Simulation summary

KAg3HgC6N6 (#149) was studied in DFT-PBEsol (remark: doubtful: it relaxed to a cell whose proportions differ from the given one's by over 8%), where its mean electron mass equals 0.49 m_e.

ordered Ba0.25Sr0.75O2 (#25) was studied in TPSS, where its onset of strong absorption (10 per μm) equals 6.181 eV, its reflectance at 589 nm equals 7.633 %, its refractive index at 589 nm equals 1.764, its extinction coefficient at 589 nm equals 0.000, its refractive index at 193 nm equals 2.138 and its extinction coefficient at 193 nm equals 0.200.

Within PET-OMat-S (machine-learned potential), Fe5Co3Ni6 (#8) is found to have a lowest optical phonon at the zone centre (negative if imaginary) of 69.55 cm⁻¹.

Y2Hg2In (P4/mbm) was studied in PET-OMAD-S (machine-learned potential), where its lowest optical phonon at the zone centre (negative if imaginary) equals 29.33 cm⁻¹.

UHf2O6 (#12) was studied in PBEsol+SOC, where its net moment equals 0.18 μB/atom.

MnSn4 (Fmmm) was studied in MVS, where its density of states within about 0.4 eV of the Fermi level equals 0.452 states/eV per atom and its largest spin moment on one atom equals 3.137 μB.

keatite (silicon dioxide) (-0.75% uniaxial strain along [001]) was studied in DFT-PBEsol, where its mean transverse strain equals 0.133 %.

Within DFT-r2SCAN, La2AgPb (#225) is found to have an energy of formation of -0.54 eV/atom.

Au4InSb3 (#65) (+1.5% biaxial strain in the (010) plane) was studied in DFT-PBEsol, where its theoretical band gap equals 0.00 eV.

CdPd5Zn2 (#131) was studied in MACE-MPA-0 (machine-learned potential), where its volume equals 15.6 Å³/atom.

Within DFT-r2SCAN, MnFe3Ga4 (#146) (remark: doubtful: it includes the strain energy of another functional's geometry) is found to have an energy of formation of -0.02 eV/atom.

Cr6FeCo5 (Immm) was studied in PBEsol+DMFT, where its largest lasting moment of a d shell in the paramagnet equals 1.667 μB, its largest instantaneous moment of a d shell equals 2.591 μB and its mass enhancement of the quasiparticles equals 3.135.

ZrRh2Ga (Fm-3m) was studied in SOGGA, where its energy of formation equals -0.85 eV/atom.

SrAgAs (#71) was studied in PET-MAD-S 1.6 (machine-learned potential), where its bulk modulus equals 50 GPa.

Within DFT-HSE06, GdCN2F (Cmcm) is found to have a largest spin moment on one atom of 6.851 μB.

Cu4P3Te4 (#2) was studied in M08-SO, where its theoretical band gap equals 3.24 eV.

KAgH3 (I4/mmm) was studied in PET-OMat-S (machine-learned potential) (remark: without LO-TO splitting), where its top optical phonon equals 1457 cm-1.

UIr2 (#227) was studied in DFT-r2SCAN (remark: doubtful), where its energy of formation equals -0.67 eV/atom.

Within DFT-PBEsol, Cu3ZnAl2 (#71) is found to have a volume of 12.7 Å³/atom.

Within GW (G0W0 from r2SCAN), Cd4BeS5 (#160) is found to have a theoretical smallest direct gap of 2.422 eV.

Fe2Pt (#12) (at 9 GPa) was studied in PBEsol+DMFT, where its largest lasting moment of a d shell in the paramagnet equals 2.356 μB and its largest instantaneous moment of a d shell equals 2.666 μB.

Within evGW@r2SCAN, CaS2C2O6F6 (#148) (+2.4% biaxial strain in the (0001) plane) is found to have a theoretical smallest direct gap of 11.33 eV.

Within TM, Hf2Ti2IrCu (P4/mmm) (-1.2% biaxial strain in the (001) plane) is found to have a density of states within about 0.2 eV of the Fermi level of 0.472 states/eV per atom.

Within PBEsol+D3, C14H10N2 (#14) is found to have a theoretical band gap of 2.32 eV.